First-principles data

cubic zinc telluride (F4̄3m), H interstitial defect (Hᵢ), total spin moment of 1 μB in the 0 charge state and 0 μB in the -1 charge state / HISS (remark: one charge is never the lowest (negative U); one vibration describes it poorly; such barriers missed their lab check, and real ones can be far lower) / classical capture barrier from the configuration-coordinate curves (electron capture at charge 0): 0.00 eV
HZO (Pc), substitutional La on the Zr site (La_Zr), total spin moment of 1 μB in the 0 charge state and 0 μB in the -1 charge state / HSE06 (remark: the same atoms are lower as another defect; such barriers missed their lab check, and real ones can be far lower) / classical capture barrier from the configuration-coordinate curves (electron capture at charge 0): 1.35 eV
rutile titanium dioxide, substitutional Mg on the Ti site (Mg_Ti), total spin moment of 1 μB in the -1 charge state and 0 μB in the -2 charge state / HISS (remark: one charge is never the lowest (negative U); depends on the cell's size; the host also self-traps holes; from an extrapolated curve; such barriers missed their lab check, and real ones can be far lower) / classical capture barrier from the configuration-coordinate curves (hole capture at charge -2): 0.11 eV / Marcus capture barrier (hole capture at charge -2): 0.10 eV
w-aluminum nitride, substitutional Cr on the Al site (Cr_Al), total spin moment of 4 μB in the -1 charge state and 5 μB in the -2 charge state / HSE06 (remark: such barriers missed their lab check, and real ones can be far lower) / classical capture barrier from the configuration-coordinate curves (electron capture at charge -1): 0.01 eV / Marcus capture barrier (electron capture at charge -1): 0.02 eV
cubic Y2O3 (Ia-3), Fe on Y's site, on the Y site with 6 O neighbours at a mean 2.28 Å, net spin 5 μB at charge 0 and 4 μB at charge -1 / HSE06 (remark: such barriers missed their lab check, and real ones can be far lower) / classical capture barrier from the configuration-coordinate curves (electron capture at charge 0): 0.29 eV / Marcus capture barrier (electron capture at charge 0): 0.26 eV
quartz (silica) (P3₂21), C–vacancy defect pair (C_Si–V_O), M_tot = 0 μ_B at q = 0, M_tot = 1 μ_B at q = -1, metastable state at q = -1 / HSE06 (remark: from an extrapolated curve; such barriers missed their lab check, and real ones can be far lower) / classical capture barrier from the configuration-coordinate curves (electron capture at charge 0): 0.31 eV / Marcus capture barrier (electron capture at charge 0): 0.28 eV
monoclinic gallium oxide, Fe–H defect pair (Fe_Ga–Hᵢ), 6-coordinate Ga site, mean Ga–O bond length 2.00 Å, spin-only moments 5 μB (charge +1) and 4 μB (charge 0), charge +1 in a higher-lying local minimum / HISS (remark: the host also self-traps holes; such barriers missed their lab check, and real ones can be far lower) / classical capture barrier from the configuration-coordinate curves (hole capture at charge 0): 1.34 eV / Marcus capture barrier (hole capture at charge 0): 1.18 eV
4H-SiC (P63mc), vanadium (V, which isn't a vacancy) on Si's site next to a vacancy of C, on the hexagonal site of C and the hexagonal site of Si, net spin 1 μB at charge +2 and 2 μB at charge +1, in a metastable form at charge +2 / DD-r2SCAN (remark: such barriers missed their lab check, and real ones can be far lower) / classical capture barrier from the configuration-coordinate curves (hole capture at charge +1): 0.02 eV / Marcus capture barrier (hole capture at charge +1): 0.02 eV